[r2SCAN] LaY₃In₂ (Pmc2₁): 5d-projected local density of states at the Fermi level per eV per lanthanum atom = 0.95, 4f-projected local density of states at the Fermi level per eV per lanthanum atom = 0.12, 4d-projected local density of states at the Fermi level per eV per yttrium atom = 0.90, 5s-projected local density of states at the Fermi level per eV per indium atom = 0.014, 5p-projected local density of states at the Fermi level per eV per indium atom = 0.24
[r2SCAN] CsRb₂OsO₄ (I4̄m2): mean net atomic charge of Cs from Bader analysis = 0.85 e, mean net atomic charge of Rb from Bader analysis = 0.86 e, mean net atomic charge of Os from Bader analysis = 1.84 e, mean net atomic charge of O from Bader analysis = -1.10 e
[r2SCAN] ScNi₂Si (P6₃/mmc): principal component of the electric field gradient at the scandium site = -2.29 ×10²¹ V/m², electric field gradient asymmetry η at the scandium nucleus = 0.00, unsigned quadrupole coupling constant (QCC) of Sc = 12.2 MHz, highest Sc NQR frequency = 2.61 MHz, principal component of the electric field gradient at the nickel site = -2.02 ×10²¹ V/m², electric field gradient asymmetry η at the nickel nucleus = 0.00
[r2SCAN] SrCaAu2 (Amm2): 450 nm reflectance = 38 %, 550 nm reflectance = 39 %, 633 nm reflectance = 59 %, 650 nm reflectance = 60 %